| Crystal | Space group | Case | Theory | Result |
|---|---|---|---|---|
| FrPaO3 | Pm-3m | - | HSE06 | calculated smallest direct gap 4.68 eV |
| Cu5La | Cmcm | - | PBE | magnetic moment 0.00 Bohr magnetons per atom |
| U2SiAs | C2/m | - | r²SCAN | density 10.09 g/cc; atomisation energy per atom 5.39 eV atom⁻¹; DOS at EF 0.534 per eV per atom |
| GaMg2SbO6(11-20) surface | R3 | against: GaAs | r²SCAN+rVV10 | ionisation potential from a semi-local functional 8.32 eV; electron affinity (semilocal DFT) 4.84 eV |
| PbP2O7 | P21 | - | r²SCAN+rVV10 | formation energy -1.97 eV atom⁻¹ |
| YHS | P213 | - | r²SCAN+D4 | formation energy -1.67 eV atom⁻¹ |
| CuS (copper monosulfide) | F-43m | (331) face | r²SCAN | specific surface energy 0.61 J m⁻² |
| Sn3SrS4 | Cm | interstitial hydrogen | r²SCAN, against HSE06's band edges | EC − ED 0.46 eV; acceptor level of interstitial hydrogen above the valence-band maximum 1.14 eV; min(ET − EV, EC − ET) for the deepest defect level 0.46 eV |